formula	symmetry	case	method	remark	result
trigonal CGaMoV	P-3m1	-	r²SCAN	-	density 7.607 g/cm³; mean distance to the nearest neighbour 2.224 Å; lattice constant a 2.977 Å; lattice constant c 13.00 Å; mean distance from the V site to its 3 nearest neighbours 2.028 Å
cubic Ba3OSc	Pm-3m	-	MACE-MPA-0 (machine-learned potential)	-	shear modulus (Hill average) 13.05 GPa; Young's modulus (Hill average) 33.00 GPa; elastic constant C11 35.68 GPa; elastic constant C12 17.22 GPa; elastic constant C44 16.45 GPa; Poisson's ratio (Hill average) 0.265
tetragonal CoMn2Pt	P4/mmm	-	PET-OMat-S (machine-learned potential)	-	lowest optical phonon at the zone centre (negative if imaginary) 120.4 cm⁻¹
DyCsSe2	R-3m	on the lattice of DyTlSe2	HISS	doubtful: the run may have ended in a false, metastable or unconverged electronic or spin state	calculated band gap 0.00 eV
Zr4C2AsSe	P-6m2	on the lattice of Ti4C2AsSe	GAM	-	density of states within about 0.2 eV of the Fermi level 0.338 states/eV per atom
monoclinic Ge2SSe2Sn	C2	C2 order with 50% unlike pairs	LDA	doubtful: it relaxed to a cell whose proportions differ from the given one's by over 8%	volume 22.0 Å³/atom
SnBi3O7	C2221	-	r²SCAN	-	lattice constant a 7.820 Å; lattice constant b 10.75 Å; lattice constant c 7.673 Å; density 8.834 g/cm³; mean distance to the nearest neighbour 2.164 Å
orthorhombic Cu2I4Mg	Cmmm	-	PBEsol	without LO-TO splitting	highest zone-center phonon frequency 248 cm-1
triclinic C14H16N2O6	P-1	at 4 GPa	rVV10	-	volume 7.4 Å³/atom
tetragonal Ag2Ni5Sn	I4/mmm	-	optB88-vdW	-	density of states within about 0.2 eV of the Fermi level 0.942 states/eV per atom
Li2BaAsP	I4mm	-	SCAN+rVV10	-	hole mass (harmonic mean over directions) 0.467 m_e
PS2	C2/m	-	mTASK	-	calculated band gap 1.67 eV
trigonal yttrium sulfide (Y2S3)	P-3m1	-	SevenNet-0 (machine-learned potential)	-	elastic constant C44 41.43 GPa; Poisson's ratio (Hill average) 0.376; longitudinal speed of sound in a polycrystal 4.837 km/s; transverse speed of sound in a polycrystal 2.154 km/s; elastic Debye temperature 252.6 K
Co2Ti3O8	C2/m	-	PBEsol	-	largest spin moment on one atom 2.502 μB
Mn2CN2O2	C2/m	-	rev-vdW-DF2	-	net magnetic moment 0.00 μB/atom
monoclinic Ag2GeS3	Cc	-	r²SCAN	doubtful: it includes the strain energy of another functional's geometry	energy relative to the Imm2 order -20.91 meV/atom
orthorhombic Ag2HfRb2S4	C222	-	r²SCAN	-	hole mass (harmonic mean over directions) 0.871 m_e; shear modulus (Hill average) 12.10 GPa; Young's modulus (Hill average) 31.30 GPa; Poisson's ratio (Hill average) 0.294; longitudinal speed of sound in a polycrystal 2.992 km/s
hexagonal AlAsHRb	P63mc	-	PBEsol	-	hole mass (harmonic mean over directions) 0.356 m_e; shear modulus (Hill average) 23.22 GPa; Young's modulus (Hill average) 57.31 GPa; elastic constant C11 78.23 GPa; elastic constant C12 30.11 GPa
tetragonal Cr8TiV3	P-4m2	-	PBEsol+DMFT	-	largest lasting moment of a d shell in the paramagnet 0.265 μB; largest instantaneous moment of a d shell 1.956 μB; mass enhancement of the quasiparticles 1.270
trigonal CdCl6InRb	P312	-	optPBE-vdW	-	bulk modulus 18 GPa
monoclinic ordered Bi2Se0.5S0.5Te2	Pm	-	GFN1-xTB (tight binding)	-	volume 28.0 Å³/atom
PbVNO2	P4/mmm	-	r²SCAN	-	volume 11.6 Å³/atom
Ir5Ni	Amm2	at 2 GPa	r²SCAN	-	volume 13.7 Å³/atom
monoclinic MoS3SeSn	C2/m	-	r2SCAN+D3(BJ)	-	lattice constant a 24.76 Å; lattice constant b 3.405 Å; lattice constant c 6.242 Å; density 5.071 g/cm³; mean distance to the nearest neighbour 2.462 Å; β of the conventional cell 104.0 °